DFT results

corundum (Al2O3), La-on-Al substitution next to a Mg-on-Al substitution, charge 0, spin 1/2, about C1 symmetry, nucleus: Al with 6 O at 1.85 to 1.97 Å, 1.86 Å from the atom with the most spin
functional: HSE06
aluminum-27 nuclear quadrupole coupling eQV_zz/h: 2.22 MHz
ηQ: 0.87
spin density integrated over the atom's Voronoi cell: -0.005 electrons
s contribution to the site's PAW-sphere spin magnetisation: -0.001 electrons
net p-electron spin within the atom's projector augmented-wave sphere: -0.003 electrons
Nd↑ − Nd↓ in the atom's PAW sphere: -0.001 electrons